Simulation summary

We ran r2SCAN + spin-orbit coupling on TlBiF6 (thallium bismuth fluoride) in P-31c, #163 and found that its valence-band spin splitting Δ_v is 0.00 meV, its VB spin-splitting coefficient α is 0.00 eV Å, its conduction-band spin splitting Δ_c is 0.00 meV and its spin-splitting coefficient α for conduction electrons is 0.00 eV Å.
When PS4Y in P21/c, #14 is calculated with r2SCAN + spin-orbit coupling, the valence-band spin splitting Δ_v is 0.00 meV, the VB spin-splitting coefficient α is 0.00 eV Å, the conduction-band spin splitting Δ_c is 0.00 meV and the spin-splitting coefficient α for conduction electrons is 0.00 eV Å.
When B18CScSi4 in C2/m, #12 is calculated with r2SCAN + spin-orbit coupling, the valence-band spin splitting Δ_v is 0.00 meV, the VB spin-splitting coefficient α is 0.00 eV Å, the conduction-band spin splitting Δ_c is 0.00 meV and the spin-splitting coefficient α for conduction electrons is 0.00 eV Å.
When La3SbAsN in P21/m is calculated with r2SCAN + spin-orbit coupling, the valence-band spin splitting Δ_v is 0.00 meV, the VB spin-splitting coefficient α is 0.00 eV Å, the conduction-band spin splitting Δ_c is 0.00 meV and the spin-splitting coefficient α for conduction electrons is 0.00 eV Å.
We ran r2SCAN + spin-orbit coupling on C6H15Cu6NS5 in P-1 and found that its valence-band spin splitting Δ_v is 0.00 meV, its VB spin-splitting coefficient α is 0.00 eV Å, its conduction-band spin splitting Δ_c is 0.00 meV and its spin-splitting coefficient α for conduction electrons is 0.00 eV Å.
We ran r2SCAN + spin-orbit coupling on Ca3O18Sc2Se6 in R-3c, #167 and found that its valence-band spin splitting Δ_v is 0.00 meV, its VB spin-splitting coefficient α is 0.00 eV Å, its conduction-band spin splitting Δ_c is 0.00 meV and its spin-splitting coefficient α for conduction electrons is 0.00 eV Å.
When CsTlHgS2 in P2/c is calculated with r2SCAN + spin-orbit coupling, the valence-band spin splitting Δ_v is 0.00 meV, the VB spin-splitting coefficient α is 0.00 eV Å, the conduction-band spin splitting Δ_c is 0.00 meV and the spin-splitting coefficient α for conduction electrons is 0.00 eV Å.
We ran r2SCAN + spin-orbit coupling on CsBiZnF6 (cesium bismuth zinc fluoride) in P-31c, #163 and found that its valence-band spin splitting Δ_v is 0.00 meV, its VB spin-splitting coefficient α is 0.00 eV Å, its conduction-band spin splitting Δ_c is 0.00 meV and its spin-splitting coefficient α for conduction electrons is 0.00 eV Å.
When Li2GaAlSi2O8·2H2O in P21, #4 is calculated with r2SCAN + spin-orbit coupling, the valence-band spin splitting Δ_v is 2 meV and the conduction-band spin splitting Δ_c is 0.00 meV.
When Ag2AsCsO4 in I-42m, #121 is calculated with r2SCAN + spin-orbit coupling, the valence-band spin splitting Δ_v is 0.00 meV and the conduction-band spin splitting Δ_c is 0.00 meV.
We ran r2SCAN + spin-orbit coupling on Ba2AgBiO6 (barium silver bismuth oxide) in C2/m, #12 and found that its valence-band spin splitting Δ_v is 0.00 meV, its VB spin-splitting coefficient α is 0.00 eV Å, its conduction-band spin splitting Δ_c is 0.00 meV and its spin-splitting coefficient α for conduction electrons is 0.00 eV Å.
When SrO2 (strontium oxide) in C2/c, #15 is calculated with r2SCAN + spin-orbit coupling, the valence-band spin splitting Δ_v is 0.00 meV, the VB spin-splitting coefficient α is 0.00 eV Å, the conduction-band spin splitting Δ_c is 0.00 meV and the spin-splitting coefficient α for conduction electrons is 0.00 eV Å.
We ran r2SCAN + spin-orbit coupling on Rb2ScGaBr6 (rubidium scandium gallium bromide) in R-3, #148 and found that its valence-band spin splitting Δ_v is 0.00 meV, its VB spin-splitting coefficient α is 0.00 eV Å, its conduction-band spin splitting Δ_c is 0.00 meV and its spin-splitting coefficient α for conduction electrons is 0.00 eV Å.
When O7P2Pb in P21, #4 is calculated with r2SCAN + spin-orbit coupling, the valence-band spin splitting Δ_v is 8 meV and the conduction-band spin splitting Δ_c is 0.00 meV.
We ran r2SCAN + spin-orbit coupling on As2KLiSi in C2/m, #12 and found that its valence-band spin splitting Δ_v is 0.00 meV, its VB spin-splitting coefficient α is 0.00 eV Å, its conduction-band spin splitting Δ_c is 0.00 meV and its spin-splitting coefficient α for conduction electrons is 0.00 eV Å.
When Na2Ta4O11 in R-3c is calculated with r2SCAN + spin-orbit coupling, the valence-band spin splitting Δ_v is 0.00 meV, the VB spin-splitting coefficient α is 0.00 eV Å, the conduction-band spin splitting Δ_c is 0.00 meV and the spin-splitting coefficient α for conduction electrons is 0.00 eV Å.
When LaNbO12P2S in Cc, #9 is calculated with r2SCAN + spin-orbit coupling, the valence-band spin splitting Δ_v is 0.00 meV and the conduction-band spin splitting Δ_c is 0.00 meV.
When alpha-HgI2 in P42/nmc, #137 is calculated with r2SCAN + spin-orbit coupling, the valence-band spin splitting Δ_v is 0.00 meV, the VB spin-splitting coefficient α is 0.00 eV Å, the conduction-band spin splitting Δ_c is 0.00 meV and the spin-splitting coefficient α for conduction electrons is 0.00 eV Å.
When C12H18N4O6U in P-1 is calculated with r2SCAN + spin-orbit coupling, the valence-band spin splitting Δ_v is 0.00 meV, the VB spin-splitting coefficient α is 0.00 eV Å, the conduction-band spin splitting Δ_c is 0.00 meV and the spin-splitting coefficient α for conduction electrons is 0.00 eV Å.
When BCdKO3 in P63/mmc, #194 is calculated with r2SCAN + spin-orbit coupling, the valence-band spin splitting Δ_v is 0.00 meV, the VB spin-splitting coefficient α is 0.00 eV Å, the conduction-band spin splitting Δ_c is 0.00 meV and the spin-splitting coefficient α for conduction electrons is 0.00 eV Å.
When RbBiSnBr6 (rubidium bismuth tin bromide) in P312, #149 is calculated with r2SCAN + spin-orbit coupling, the valence-band spin splitting Δ_v is 27 meV, the conduction-band spin splitting Δ_c is 24 meV and the spin-splitting coefficient α for conduction electrons is 0.33 eV Å.
When thortveitite-type As2Ca2O7 is calculated with r2SCAN + spin-orbit coupling, the valence-band spin splitting Δ_v is 0.00 meV, the VB spin-splitting coefficient α is 0.00 eV Å, the conduction-band spin splitting Δ_c is 0.00 meV and the spin-splitting coefficient α for conduction electrons is 0.00 eV Å.
When C19H24N4O2 in P1, #1 is calculated with r2SCAN + spin-orbit coupling, the valence-band spin splitting Δ_v is 0.00 meV and the conduction-band spin splitting Δ_c is 0.00 meV.
When GeHfTe3 in Pnma, #62 is calculated with r2SCAN + spin-orbit coupling, the valence-band spin splitting Δ_v is 0.00 meV, the VB spin-splitting coefficient α is 0.00 eV Å, the conduction-band spin splitting Δ_c is 0.00 meV and the spin-splitting coefficient α for conduction electrons is 0.00 eV Å.